According to LC-ωPBE-D3(BJ)/SMD//B3LYP-D4, the aqueous cleavage of the Si-O bond of Si(OH)2-O in the ring Si(OH)2O(Si(OH)2O)2 (a cluster model of strained SiO2) by water (helped by H3PO4) (with 3 extra explicit water molecules and 1 M etchant, via a direct route with no adduct, other than the lowest route identified) (remark: this method missed its lab check) has an overall free-energy barrier ΔG‡ (25 °C, largest climb from the reactants or any earlier minimum) of 86.2 kJ mol⁻¹.